- niobium nitride (100) [Fm-3m] on hafnium oxide (001) [P4_2/nmc]: r²SCAN+rVV10 (remark: this method failed a lab check: work of separation) work of separation per unit area 2.05 J m⁻²
- Pmmn TaNi3(010) on Fd-3m Ti2C(100): r²SCAN+rVV10 work of separation per unit area 5.12 J m⁻², closest atomic contact across the interface 1.87 Å, contact potential difference Φ(TaNi3) − Φ(Ti2C) 0.904 eV
- silver zinc tin sulfide (001) [I-42m] on boron phosphide (110) [F-43m]: r²SCAN+rVV10 work of separation per unit area 0.565 J m⁻², closest atomic contact across the interface 2.34 Å, interfacial dipole 0.0106 eV
- Sr3As4 (010) [Fdd2] on ScAlN2 (100) [Pmc2_1] [wurtzite (11-20)]: r²SCAN+rVV10 work of separation per unit area 0.933 J m⁻², closest atomic contact across the interface 2.47 Å, interfacial dipole -0.792 eV